Calculated properties

freestanding (-101)-oriented monoclinic HfO<sub>2</sub> (P21/c) thin film with a thickness of 8 cation layers, pristine surface, (1×2) cell
functional: r2SCAN+rVV10
remark: this method missed its lab check
cation interlayer relaxation Δd_1,2 vs. bulk (counted from the surface inward, top and bottom averaged): -9.4 %
cation interlayer relaxation Δd_2,3 vs. bulk (counted from the surface inward, top and bottom averaged): -1.0 %
cation interlayer relaxation Δd_3,4 vs. bulk (counted from the surface inward, top and bottom averaged): 0.7 %
cation interlayer relaxation Δd_4,5 vs. bulk (counted from the surface inward, top and bottom averaged): -1.4 %

freestanding (101)-oriented monoclinic ZrO<sub>2</sub> (P21/c) thin film with a thickness of 12 cation layers, before adsorption
functional: r2SCAN+rVV10
remark: this method missed its lab check
cation interlayer relaxation Δd_1,2 vs. bulk (counted from the surface inward, top and bottom averaged): -25.3 %
cation interlayer relaxation Δd_2,3 vs. bulk (counted from the surface inward, top and bottom averaged): 16.1 %
cation interlayer relaxation Δd_3,4 vs. bulk (counted from the surface inward, top and bottom averaged): -3.4 %
cation interlayer relaxation Δd_4,5 vs. bulk (counted from the surface inward, top and bottom averaged): 1.7 %
cation interlayer relaxation Δd_5,6 vs. bulk (counted from the surface inward, top and bottom averaged): -0.2 %
cation interlayer relaxation Δd_6,7 vs. bulk (counted from the surface inward, top and bottom averaged): 0.7 %

substrate-free Hf<sub>0.5</sub>Zr<sub>0.5</sub>O<sub>2</sub> film 4 cation layers thick, cut parallel to the (111) plane of the non-polar Pbcn crystal, bare slab with cations ordered in alternating Hf and Zr planes, Miller indices for a 4.9 × 5.7 × 5.2 Å cell
functional: r2SCAN+rVV10
remark: this method missed its lab check; it may have no barrier to the lower form; only metastable
cation layer 1–2 spacing change vs. bulk (layer 1 on the higher-E<sub>vac</sub> side): -0.1 %
cation layer 2–3 spacing change vs. bulk (layer 1 on the higher-E<sub>vac</sub> side): 0.3 %
cation layer 3–4 spacing change vs. bulk (layer 1 on the higher-E<sub>vac</sub> side): -0.2 %

a free-standing (100) film of 8 cation layers cut from body-centred tetragonal (P42/mnm) GaN, indexed on a 5.5 × 5.5 × 3.2 Å cell, bare
functional: r2SCAN+rVV10
remark: this method missed its lab check
cation interlayer relaxation Δd_1,2 vs. bulk (counted from the surface inward, top and bottom averaged): -4.2 %
cation interlayer relaxation Δd_2,3 vs. bulk (counted from the surface inward, top and bottom averaged): -0.9 %
cation interlayer relaxation Δd_3,4 vs. bulk (counted from the surface inward, top and bottom averaged): -0.3 %
cation interlayer relaxation Δd_4,5 vs. bulk (counted from the surface inward, top and bottom averaged): -0.2 %